DFT results

According to r2SCAN+U, the bismuth vanadium oxide BiV5O10 in P1 has a density of 5.67 g/cm³ and an energy above competing phases of 9 meV/atom.

According to DD-r2SCANH with spin-orbit coupling, MgZn4Se5 in I-4 has a computed band gap of 3.02 eV.

At the r2SCAN+rVV10 with independent particles and HSE06's gap level, the rubidium sodium niobium sulfide Rb2NaNbS4 in Fddd shows a Abbe number of 12.3, a spread of the onset of absorption between polarisations of 0.18 eV, an electronic permittivity by independent particles of 3.99, a limiting solar efficiency of a film 500 nm thick of 1.0 % and an absorption coefficient at 589 nm of 0.00 per μm.

At the DFT (r2SCAN) level, Cd2ZnO3 in Imm2 shows a density of 6.39 g/cm³ and an energy above competing phases of 77 meV/atom.

At the r2SCAN+rVV10 level, the In4 S8 Sb1(111) surface in F-43m shows a surface energy of 0.44 J/m2.

At the r2SCAN+rVV10 level, the sodium tin selenide NaSn4Se8 in P-3m1 shows a formation energy of -0.54 eV/atom.

According to r2SCAN+rVV10, Hf3Zn5 intermetallic in Cmcm has a density of 10.77 g/cm³, an energy above competing phases of 40 meV/atom, a cohesive energy of 3.81 eV/atom and a states at Fermi level of 0.51 per eV per atom.

At the DFT (r2SCAN) level, TaNi5Zn2 intermetallic in P4/mmm shows a density of 10.63 g/cm³, an energy above competing phases of 30 meV/atom, a cohesive energy of 4.55 eV/atom and a states at Fermi level of 0.72 per eV per atom.

At the Meep, on r2SCAN level, the manganese palladium antimonide Mn2Pd9Sb in P4/mmm shows a wire-grid extinction ratio at 365 nm of 26.2 dB and a wire-grid transmittance at 365 nm of 67 %.

At the G0W0 from r2SCAN level, the calcium silver germanide CaAgGe2 in Pnma shows a lifetime of electrons at 2 eV by G0W0 of 10.0 fs, an inelastic mean free path of electrons at 2 eV by G0W0 of 4.2 nm, an inelastic mean free path of electrons at 5 eV by G0W0 of 0.8 nm, a lifetime of holes at 2 eV by G0W0 of 6.3 fs and an inelastic mean free path of holes at 2 eV by G0W0 of 2.4 nm.

At the Slack's formula on r2SCAN's elastic constants level, the cesium yttrium mercury selenide CsYHgSe3 in Cmcm shows a lattice thermal conductivity at 300 K by Slack's formula of 1.6 W/(m K).

At the DFT (r2SCAN) level, spinel LiTi2O4 in Fd-3m (remark: the magnetic order is undecided) shows a net magnetic moment of 0.08 μB/atom.